First-principles data

crystal, symmetry, functional, remark, excess enthalpy over a mechanical mixture of C2 Mg2Ge2PAs3 and C2 Mg2Ge2PBi3 [meV atom⁻¹]
monoclinic Mg2Ge2PBiAs2, "C2, monoclinic", hybrid DFT (HSE06), doubtful: it includes the strain energy of another functional's geometry, 13.71